Within DFT-PBEsol, InGa2PSb2 in P3m1 is found to have an enthalpy of formation of -0.08 eV/atom.